First-principles data

rev-vdW-DF2 predicts that the (101) facet of Sr2Cu in #140 (slab thickness = 5.1 Å) has a workfunction of 2.50 eV.